HfZr2 (Cmcm) | DFT-r2SCAN | bulk modulus: 100 GPa
LiZrSe2 (P-3m1) | DFT-r2SCAN | bulk modulus: 56 GPa
IrSiS (P21) | DFT-r2SCAN | bulk modulus: 177 GPa
VCr3Mn2 (Cm) | DFT-r2SCAN | bulk modulus: 84 GPa
Cu2GaCrO4 (P-3m1) | r2SCAN+U | bulk modulus: 174 GPa
LaRuGe3 (I4mm) | DFT-r2SCAN | bulk modulus: 105 GPa
Tb2Ni2Sn (P4/mbm) | DFT-r2SCAN | bulk modulus: 93 GPa
ZrSe (Pnma) | DFT-r2SCAN | bulk modulus: 112 GPa
Sc2Ag2In (P4/mbm) | DFT-r2SCAN | bulk modulus: 85 GPa
La3MoC3 (Cmcm) | DFT-r2SCAN | bulk modulus: 91 GPa
C8H12N12 (P21/c) | r2SCAN+rVV10 | bulk modulus: 15 GPa
Zr4PdGa (I422) | DFT-r2SCAN | bulk modulus: 120 GPa
Ba2PdCuBi2 (P-6m2) | r2SCAN+rVV10 | bulk modulus: 49 GPa
Y4Mg3Al (R-3m) | DFT-r2SCAN | bulk modulus: 50 GPa
Y6PTe5 (C2/m) | r2SCAN+rVV10 | bulk modulus: 66 GPa
alpha-BaCu2Se2 | DFT-r2SCAN | bulk modulus: 64 GPa